crystal, space group, functional, result
LaRh2In5, Immm, r2SCAN meta-GGA, average La Bader charge 1.57 e; average Rh Bader charge -1.13 e; average In Bader charge 0.14 e
Sr2Pt4CuP3, P-4m2, r2SCAN meta-GGA, average Sr Bader charge 1.42 e; average Pt Bader charge -0.62 e; average Cu Bader charge 0.19 e; average P Bader charge -0.18 e
C12H15NO4S, P-1, r²SCAN+rVV10, average C Bader charge 0.17 e; average H Bader charge 0.09 e; average O Bader charge -1.29 e; average N Bader charge -1.46 e; average S Bader charge 3.17 e
Sr4SbAsN, Cmcm, r²SCAN+rVV10, average Sr Bader charge 1.39 e; average Sb Bader charge -1.91 e; average As Bader charge -1.94 e; average N Bader charge -1.72 e
Ag5ScF8, I-4, r2SCAN meta-GGA, average Ag Bader charge 0.76 e; average Sc Bader charge 2.25 e; average F Bader charge -0.76 e
CaAuIn, P-62m, r2SCAN meta-GGA, average Ca Bader charge 1.40 e; average Au Bader charge -1.42 e; average In Bader charge 0.01 e
C6H4N2S2, P212121, r²SCAN+rVV10, average C Bader charge 0.24 e; average H Bader charge 0.13 e; average N Bader charge -1.27 e; average S Bader charge 0.29 e
Cu6Au5Ge, Immm, r2SCAN meta-GGA, average Cu Bader charge 0.31 e; average Au Bader charge -0.38 e; average Ge Bader charge 0.03 e
Zr3IrGa5, P-62m, r2SCAN meta-GGA, average Zr Bader charge 1.46 e; average Ir Bader charge -1.75 e; average Ga Bader charge -0.53 e
C12H8CuMo3N4O11, P-1, r²SCAN+rVV10, average Cu Bader charge 1.27 e; average Mo Bader charge 2.74 e; average C Bader charge 0.39 e; average O Bader charge -1.00 e; average N Bader charge -1.05 e; average H Bader charge 0.12 e
Rb2TiSeS2, Cmcm, r²SCAN+rVV10, average Rb Bader charge 0.82 e; average Ti Bader charge 1.80 e; average Se Bader charge -1.13 e; average S Bader charge -1.15 e
BaRhSi3, I4mm, r2SCAN meta-GGA, average Ba Bader charge 1.19 e; average Rh Bader charge -1.12 e; average Si Bader charge -0.02 e
ordered Hf0.25Zr0.75V2, R3m, r2SCAN meta-GGA, average Hf Bader charge 0.91 e; average Zr Bader charge 1.00 e; average V Bader charge -0.49 e
Li3CeSc2Se6, C2/m, r2SCAN meta-GGA, average Li Bader charge 0.91 e; average Ce Bader charge 1.78 e; average Sc Bader charge 1.82 e; average Se Bader charge -1.36 e
Ba3Au4Zn2Al2, P-3m1, r2SCAN meta-GGA, average Ba Bader charge 1.27 e; average Au Bader charge -1.63 e; average Zn Bader charge -0.04 e; average Al Bader charge 1.40 e
LaRu2Ga2, I4/mmm, r2SCAN meta-GGA, average La Bader charge 1.56 e; average Ru Bader charge -0.77 e; average Ga Bader charge -0.01 e
Fr2MnI6, Fm-3m, r²SCAN+U+rVV10, average Fr Bader charge 0.83 e; average Mn Bader charge 1.19 e; average I Bader charge -0.47 e
YZr4Ru5, P4/mmm, r2SCAN meta-GGA, average Y Bader charge 1.52 e; average Zr Bader charge 1.57 e; average Ru Bader charge -1.56 e
ordered Hf0.25Zr0.75Nb2, R3m, r2SCAN meta-GGA, average Hf Bader charge 1.04 e; average Zr Bader charge 1.13 e; average Nb Bader charge -0.55 e
TlH5P2O8, C2/c, r2SCAN meta-GGA, average Tl Bader charge 0.90 e; average H Bader charge 0.67 e; average P Bader charge 3.88 e; average O Bader charge -1.50 e
La2Mg3Zn3Ge3, P-62m, r2SCAN meta-GGA, average La Bader charge 1.43 e; average Mg Bader charge 1.53 e; average Zn Bader charge -0.65 e; average Ge Bader charge -1.83 e
CsNiP3O9, R3, r²SCAN+U, average Cs Bader charge 0.93 e; average Ni Bader charge 1.48 e; average P Bader charge 3.86 e; average O Bader charge -1.56 e
AgAu5Zn6, Cmmm, r2SCAN meta-GGA, average Ag Bader charge -0.12 e; average Au Bader charge -0.67 e; average Zn Bader charge 0.58 e
HgRuF6, P-1, r2SCAN meta-GGA, average Hg Bader charge 1.41 e; average Ru Bader charge 2.23 e; average F Bader charge -0.61 e